Crystal; Symmetry; System; Functional; Remark; log10 permeability in atoms/(m·s) at 100 °C; log10 permeability in atoms/(m·s) at 400 °C; log10 permeability in atoms/(m·s) at 800 °C
Hf; P63/mmc, hexagonal; diffusion of interstitial Cl, in the fastest direction, within the (001) plane, under 1 bar each of HCl and H2, as if the solution stayed dilute and no compound formed; RPBE + harmonic transition-state theory on rescaled r2SCAN geometries and vibrations; not checked against measurements; -19.8; -3.2; 4.6
TiTaN2; I41/amd, tetragonal; diffusion of interstitial O, on the way O takes a site of N and pushes that atom out, in the fastest direction, along [001], under 1 bar each of H2O and H2, as if the solution stayed dilute and no compound formed; r2SCAN+rVV10 + harmonic transition-state theory on rescaled r2SCAN geometries and vibrations; "not checked against measurements; the real crystal is probably full of vacancies, unlike this ideal one; one saddle of the network is mostly a move of host atoms, with an assumed prefactor"; -35.4; -10.7; 0.8